- interstitial O near the interface of amorphous La2O3 on amorphous SiO2, 5.3 Å into the amorphous La2O3 from interface 1, bonded to 3 La + 1 O at charge +2, bonded to 4 La at charge -2: TASK (remark: one site in one model; a metastable level in HSE06; the same calculation in HSE06 missed its lab check) transition level above valence band of amorphous La2O3 (+2/+1) 1.29 eV, transition level above valence band of amorphous La2O3 (+1/0) 0.20 eV
- a-La2O3/a-HfO2 interface with a nearby oxygen vacancy, interface 1, depth 2.3 Å into a-La2O3, 4 lanthanum neighbors: HSE06 (remark: one site in one model; the glass itself may hold the carrier; includes a wider rearrangement of the stack; a lower structure may be missing; this method missed its lab check) transition level above valence band of amorphous La2O3 (+2/0) 3.79 eV, transition level below conduction band of amorphous La2O3 (+2/0) 0.93 eV, transition level above valence band of amorphous HfO2 (+2/0) 4.48 eV, transition level below conduction band of amorphous HfO2 (+2/0) 1.07 eV